Calculations on a neutral Y vacancy in YInAl2N4 (space group I-4) (40-atom cell) with TM yield a total spin magnetic moment of the cell of 2.996 μ_B and a maximum local spin moment of 0.417 μ_B. Calculations on an iridium dopant on a cobalt site (site 2 of 2) in TaMoCo4Pt2 (space group Amm2, no. 38) (1/16 substitution) with DFT-r2SCAN yield a density of states within about 0.4 eV of the Fermi energy of 0.550 states/eV per atom, a spin polarisation of the electronic states near the Fermi level of 9.88 %, a total spin magnetic moment of the cell of 15.15 μ_B and a maximum local spin moment of 1.410 μ_B. Calculations on a (11-20) surface slab of GdCuO2 (~7 Å thick, indexed on the ordered crystal's axes) with HISS yield a theoretical Eg of 3.78 eV. Calculations on an arsenic dopant on an oxygen site (next to 1 Sn) in K2NiF4-type barium orthostannate (1/20 substitution) with DFT (LDA) yield a total spin magnetic moment of the cell of 1 μ_B and a maximum local spin moment of 0.323 μ_B. Calculations on Sr2CuNi3Sb4 (space group C222, no. 21) with MS1 yield a density of states within about 0.4 eV of the Fermi energy of 0.469 states/eV per atom. With PET-OMat-S (machine-learned potential), we obtain for a neutral lanthanum-on-nickel antisite (site 3 of 3) in La2Ni4GaSi3 (space group P-4m2, no. 115) (30-atom supercell, referenced to the pure elements) a formation enthalpy of 2.85 eV. With DD-r²SCANH, we obtain for a selenium dopant on a chlorine site (6-fold site) in RbCl2 (space group I4/mmm, no. 139) (1/20 substitution) a total spin magnetic moment of the cell of 1 μ_B and a maximum local spin moment of 0.549 μ_B. With DFT-HSE06, we obtain for monoclinic dysprosium niobate a reciprocal of the direction-averaged inverse hole effective mass of 4.280 m₀ and a maximum local spin moment of 4.940 μ_B. Calculations on the (010) facet of Bi2InS4I (space group C2/m, no. 12) (5.9 Å thick) with DFT (LDA) yield an E_vac − E_CBM of 4.39 eV. With SevenNet-0 (machine-learned potential), we obtain for Sc4PdZnGa2 (space group R-3m, no. 166) a second-order elastic constant C44 of 11.61 GPa, a ν_VRH of 0.418, a vL (polycrystal) of 4.263 km/s, an aggregate shear-wave velocity VS of 1.604 km/s and a θD from the mean sound velocity of 203.6 K. Calculations on a strontium dopant on a terbium site in KTbS2 (space group R-3m, no. 166) (1/7 substitution) with DFT-HSE06 yield a theoretical electronic gap between occupied and empty levels of 0.000 eV, a total spin magnetic moment of the cell of 35 μ_B and a maximum local spin moment of 5.901 μ_B. With DFT-r2SCAN, we obtain for Rh4Bi3PS4 (space group R3, no. 146) a cell volume per atom of 18.8 Å^3/atom.